Calculated properties

At the DFT (PBEsol) level, the (10-10) face of CrV<sub>5</sub> (P6<sub>3</sub>/mmc, hexagonal) (4.3 Å thick layer) shows a specific surface energy of 2.77 J/m^2. According to DFT (PBEsol), the (100) surface of NbSn2 (I4/mmm) (7.3 Å film) has a specific surface energy of 1.60 J/m^2. According to r2SCAN+SOC, the (100) surface of MgPt5Pd2 (I4/mmm) (3.9 Å film) (remark: doubtful: it includes the strain energy of another functional's geometry) has a specific surface energy of 1.98 J/m^2. At the SevenNet-0 (machine-learned potential) level, the (11-20) face of Sn<sub>6</sub>CuAu<sub>3</sub>Ni<sub>2</sub> (P-31m, trigonal) (3.6 Å thick layer) shows a specific surface energy of 0.54 J/m^2. According to DFT (r2SCAN), the (100) surface of HfMn2P2 (I4/mmm) (7.6 Å film) (remark: doubtful) has a specific surface energy of 1.94 J/m^2. At the SG4 level, the (100) surface of Nb2S (C2/m) (20.4 Å film) (remark: doubtful: it includes the strain energy of another functional's geometry) shows a specific surface energy of 1.18 J/m^2. According to HISS, the (0001) surface of IrPd3As8 (R-3) (3.5 Å film) (remark: doubtful: it includes the strain energy of another functional's geometry) has a specific surface energy of 0.90 J/m^2. According to hybrid DFT (HSE06), the (10-10) face of O3-MoLiO<sub>2</sub> (6.4 Å thick layer) (remark: doubtful: it includes the strain energy of another functional's geometry) has a specific surface energy of 1.84 J/m^2. At the DFT (LDA) level, the (110) face of Ni<sub>2</sub>Co<sub>3</sub>Si<sub>5</sub> (P4/mmm, tetragonal) (3.9 Å thick layer) (remark: doubtful: it includes the strain energy of another functional's geometry) shows a specific surface energy of 1.27 J/m^2. At the MACE-MPA-0 (machine-learned potential) level, the (010) face of sodium peroxide (Immm, orthorhombic) (12.1 Å thick layer) shows a specific surface energy of 0.40 J/m^2. At the r2SCAN+rVV10 level, the (001) face of NiRuSi (Pnma, orthorhombic) (10.4 Å thick layer) shows a specific surface energy of 3.06 J/m^2. At the WC level, the (100) surface of ZnP2 (Pna21) (13.8 Å film) (remark: doubtful: it includes the strain energy of another functional's geometry) shows a specific surface energy of 0.64 J/m^2. At the AM05 level, the (110) surface of TaPd (P4/mmm) (7.9 Å film) (remark: doubtful: it includes the strain energy of another functional's geometry) shows a specific surface energy of 2.79 J/m^2. At the hybrid DFT (HSE06) level, the (010) surface of La5IrGa2 (Pbam) (18.1 Å film) (remark: doubtful: it includes the strain energy of another functional's geometry) shows a specific surface energy of 0.82 J/m^2. At the PET-OMAD-S (machine-learned potential) level, the (100) face of SnScSr (P4/nmm, tetragonal) (11.9 Å thick layer) shows a specific surface energy of 0.83 J/m^2. According to HISS+SOC, the (11-20) surface of La2NiCuGe2 (P-6m2) (4.2 Å film) (remark: doubtful: it includes the strain energy of another functional's geometry) has a specific surface energy of 1.26 J/m^2. According to DFT (PBEsol), the (110) face of Al<sub>4</sub>ZnNi (I4<sub>1</sub>/amd, tetragonal) (8.2 Å thick layer) has a specific surface energy of 1.45 J/m^2. At the SevenNet-l3i5 (machine-learned potential) level, the (110) face of ZnMn<sub>2</sub>V (P4/mmm, tetragonal) (6.2 Å thick layer) shows a specific surface energy of 2.13 J/m^2. According to DFT (LDA), the (010) face of SnCu<sub>2</sub>Ca<sub>2</sub> (C2/c, monoclinic) (8.4 Å thick layer) (remark: doubtful: it includes the strain energy of another functional's geometry) has a specific surface energy of 0.94 J/m^2. At the hybrid DFT (HSE06) level, the (100) face of CoPTe (Pmn2<sub>1</sub>, orthorhombic) (7.2 Å thick layer) (remark: doubtful: it includes the strain energy of another functional's geometry) shows a specific surface energy of 1.18 J/m^2. According to MACE-MPA-0 (machine-learned potential), the (100) face of Ni<sub>2</sub>Hf<sub>2</sub>Mg (P4/mbm, tetragonal) (14.4 Å thick layer) has a specific surface energy of 1.65 J/m^2. At the hybrid DFT (HSE06) level, the (010) surface of Zr2Ti2C3 (C2/m) (6.5 Å film) (remark: doubtful: it includes the strain energy of another functional's geometry) shows a specific surface energy of 3.16 J/m^2. At the HISS level, the (10-10) surface of Y4Ag2ZnAl (R-3m) (4.4 Å film) (remark: doubtful: it includes the strain energy of another functional's geometry) shows a specific surface energy of 1.24 J/m^2. At the DFT (PBEsol) level, the (10-10) face of AlCu<sub>2</sub>Ti (P6<sub>3</sub>/mmc, hexagonal) (7.1 Å thick layer) shows a specific surface energy of 2.44 J/m^2. According to DFT (LDA), the (100) face of AlCoGe (P4/nmm, tetragonal) (9.7 Å thick layer) (remark: doubtful: it includes the strain energy of another functional's geometry) has a specific surface energy of 1.65 J/m^2. According to PET-OMat-S (machine-learned potential), the (100) face of NbCs<sub>2</sub>Cl<sub>4</sub>I<sub>2</sub> (I4/mmm, tetragonal) (15.4 Å thick layer) has a specific surface energy of 0.05 J/m^2. At the PBEsol+D3(BJ) level, the (001) surface of Ca2NF (Fd-3m) (12.3 Å film) (remark: doubtful: it includes the strain energy of another functional's geometry) shows a specific surface energy of 1.11 J/m^2. At the r2SCAN+SOC level, the (110) face of Ge<sub>2</sub>SnTe<sub>4</sub> (C2/m, monoclinic) (11.6 Å thick layer) (remark: doubtful: it includes the strain energy of another functional's geometry) shows a specific surface energy of 0.17 J/m^2. At the DFT (PBEsol) level, the (101) face of iron indium sulfide (I-42m, tetragonal) (4.9 Å thick layer) shows a specific surface energy of 0.36 J/m^2. According to optPBE-vdW, the (010) surface of SrNi2Ga2 (Fddd) (7.8 Å film) (remark: doubtful: it includes the strain energy of another functional's geometry) has a specific surface energy of 1.06 J/m^2. According to DFT (r2SCAN), the (0001) face of GaZn<sub>2</sub>Rh (P6<sub>3</sub>/mmc, hexagonal) (11.9 Å thick layer) has a specific surface energy of 1.15 J/m^2. According to PET-OMat-S (machine-learned potential), the (110) face of Cu<sub>2</sub>MgSiS<sub>2</sub>Se<sub>2</sub> (Fmm2, orthorhombic) (5.5 Å thick layer) has a specific surface energy of 0.43 J/m^2.